With r2SCAN meta-GGA, we obtain for the (110) face of HfNa2O6Te (No. 14) a specific surface energy of 1.36 J m-2.
Calculations on B20Sc11Tl2 (No. 187) with DFT (PBEsol) yield an electrical resistivity at 300 K of 13.6 uOhm cm.
Calculations on the (100) face of C3Sc2Y2 (No. 199) with HSE06, as a correction to r2SCAN+rVV10 yield an ionisation energy (IE) of the most stable crystal face calculated with HSE06 of 2.95 eV and a HSE06 electron affinity of 1.77 eV.
With r2SCAN meta-GGA, we obtain for the (121) face of FeMnZr (No. 74) a specific surface energy of 2.04 J m-2.